Crystal	Space group	System	Method	Remark	Result	measured
Ca₂HfSnN₄	P2/m	-	DFT-r2SCAN	-	vibrational Helmholtz free energy at 50 K 60 meV per atom; vibrational Helmholtz free energy at 100 K 59 meV per atom; vibrational Helmholtz free energy at 200 K 50 meV per atom; vibrational Helmholtz free energy at 298 K 33 meV per atom; vibrational Helmholtz free energy at 600 K -57 meV per atom; vibrational Helmholtz free energy at 1000 K -232 meV per atom	-
Cd₅Se₄S	P3m1	at a temperature of 300 K	r2SCAN+rVV10	-	lattice thermal conductivity along the a axis within a single 100 nm grain 2.8 W/m·K; b-axis κph within one 100 nm crystallite 2.8 W/m·K; intragrain lattice thermal conductivity along c for a grain size of 100 nm 1.8 W/m·K	-
KNdGeS4	P21	-	DFT-r2SCAN	-	powder d_eff 3.45 pm/V; maximum second-order NLO coefficient d for co-polarized fundamental and SH waves 7.80 pm/V; Miller's ratio 0.076 pm/V	-
MnGaIrO₆	C2/c	-	r2SCAN+U	-	rms displacement u_rms of Mn along [100] at T = 298 K 0.070 Å; Mn rms displacement from equilibrium along b, ⟨u_b²⟩^(1/2), at 298 K 0.056 Å; 298 K rms displacement ⟨u_c²⟩^(1/2) of manganese atoms 0.070 Å; rms displacement u_rms of Ga along [100] at T = 298 K 0.060 Å; Ga rms displacement from equilibrium along b, ⟨u_b²⟩^(1/2), at 298 K 0.059 Å; 298 K rms displacement ⟨u_c²⟩^(1/2) of gallium atoms 0.083 Å	-
Cu₂O	P2₁/m	-	DFT-HSE06	-	ε_inf 7.83; refractive index 2.80; birefringence 0.741; normal-incidence reflectivity from ε∞ 0.224; electronic dipole polarizability 6.21 Å³ per formula unit	Cu2O (Pn-3m): electronic permittivity = 6.46; Cu2O (cuprite, Pn-3m): refractive index = 2.849 (red light)
Y₄N₂S₃	C2/m	-	DFT-r2SCAN	-	rms displacement u_rms of Y along [100] at T = 298 K 0.074 Å; Y rms displacement from equilibrium along b, ⟨u_b²⟩^(1/2), at 298 K 0.069 Å; 298 K rms displacement ⟨u_c²⟩^(1/2) of yttrium atoms 0.073 Å; rms displacement u_rms of N along [100] at T = 298 K 0.085 Å; N rms displacement from equilibrium along b, ⟨u_b²⟩^(1/2), at 298 K 0.075 Å; 298 K rms displacement ⟨u_c²⟩^(1/2) of nitrogen atoms 0.081 Å	-
HfTi₂Ni₄Sb₄	I-42m	-	DFT-r2SCAN	-	first moment of the normalized hafnium partial phonon density of states 136 cm^-1; first moment of the normalized titanium partial phonon density of states 230 cm^-1; first moment of the normalized nickel partial phonon density of states 209 cm^-1; first moment of the normalized antimony partial phonon density of states 148 cm^-1	-
Cu₂MgRh₄S₈	R-3m	free carriers (electrons)	r2SCAN with spin–orbit coupling	The undoped crystal's own electrons and holes change the coefficient by 10 μV/K or more up to 10¹⁸ per cm³ at 300 K, up to 10¹⁹ at 600 K and up to 10²⁰ at 900 K, and the second set's often at heavier doping and lower temperature too. Those values hang on the gap, and on giving electrons and holes the same relaxation time. r2SCAN usually makes a gap too narrow. HSE06 gives these bands a gap of 0.98 eV	maximum PF/τ at 300 K 11 ×10¹⁰ W/(m K² s); maximum PF/τ at 600 K 28 ×10¹⁰ W/(m K² s); maximum PF/τ at 900 K 42 ×10¹⁰ W/(m K² s)	-
beta-CaSiO₃	P-1	at a temperature of 600 K	DFT-r2SCAN	-	50% thermal conductivity accumulation frequency 72 cm^-1; 90% thermal conductivity accumulation frequency 384 cm^-1	-
Bi₂RuO₆	P4₂/mnm	-	DFT-r2SCAN	-	formation energy per atom -1.10 eV atom⁻¹	-
bodieite (Bi₂(SO₄)(TeO₃)₂)	-	free carriers (electrons)	r2SCAN with spin–orbit coupling	-	maximum PF/τ at 300 K 7.6 ×10¹⁰ W/(m K² s); maximum PF/τ at 600 K 9.9 ×10¹⁰ W/(m K² s); maximum PF/τ at 900 K 10 ×10¹⁰ W/(m K² s)	-
VMoO₅	P4/n	at a temperature of 300 K	r2SCAN+U+rVV10	-	phononic part of the thermal conductivity for heat flow along the crystallographic a axis 7.1 W/m·K; lattice contribution to the b-axis thermal conductivity 7.1 W/m·K; κ_lat (c axis) 2.9 W/m·K	-